HSE06 on r²SCAN geometries gives an O atom (bonded to 1 In and 2 Zn; 1.63 Å from the defect) at interstitial H (charge -1; as a hydroxyl; nearest metals In at 2.4 Å, Zn at 2.5 Å, Ga at 2.6 Å, Zn at 2.9 Å and In at 3.0 Å) in amorphous InGaZnO4 (remark: such values missed their lab check; a learned potential made the glass; the structure isn't a minimum in HSE06; it may ionize in a larger cell; metals trap two of the electrons, and in HSE06 such forms are almost never as stable as charge +1; the sign means little, as η is near 1) a nuclear quadrupole coupling constant C_Q of ¹⁷O of -2.70 MHz.